DFT results

## NbW$_3$Se$_6$Te$_2$ (Pm, monoclinic)
DFT-r2SCAN results
remark: doubtful
density of states within about 0.4 eV of the Fermi level: 0.257 states/eV per atom

## In$_2$GaAlO$_6$ (R3, rhombohedral)
MACE-MPA-0 (machine-learned potential) results
remark: without LO-TO splitting
highest zone-center phonon: 629 cm⁻¹